Calculated properties

DFT (r2SCAN) predicts that CsNaMg2As2 in No. 99 (remark: doubtful) has an average high-frequency dielectric constant of 6.198 and a directionally averaged long-wavelength refractive index of 2.490. r2SCAN+D3(BJ)-ATM predicts that Cs3Bi3Te2SSe3 in No. 8 has an average high-frequency dielectric constant of 8.438 and a directionally averaged long-wavelength refractive index of 2.905.